Simulation summary

According to ωB97X-D3(BJ), gaseous RuBr2(CO)2 (name: dibromodicarbonylruthenium) has a center–ligand internuclear distance R(Ru–Br) of 2.404 angstrom, a center–ligand internuclear distance R(Ru–C) of 1.813 angstrom, an angle between two Ru–Br bonds of 155 °, an angle subtended at Ru by Br and C of 99 ° and an angle between two Ru–C bonds of 88 °.